DFT results

the oxygen-vacancy–hydrogen complex near the interface of a-Al₂O₃-capped β-Ga₂O₃(-201) (in the amorphous Al₂O₃, 0.7 Å away from interface 2) was studied in HSE (remark: one site in one model; the passivant doesn't stay bonded at the defect; its depth differs with its charge; this method missed its lab check), where its (+3/+1) charge transition level above the VBM of β-Ga₂O₃ equals 3.44 eV.

Within r²SCAN, interstitial H near the amorphous SiO₂/β-Ga₂O₃(010) interface (z = 1.6 Å into a-SiO₂ (z = 0 at interface 2), nearest bonded atoms 1 O at q = +1 and 1 Ga at q = -1) (remark: one site in one model; a metastable level in HSE06; the H stays a proton, with its electrons on the stack's own atoms; its depth differs with its charge; the same calculation in HSE06 missed its lab check) is found to have a (0/-1) charge transition level above the VBM of β-Ga₂O₃ of 2.19 eV.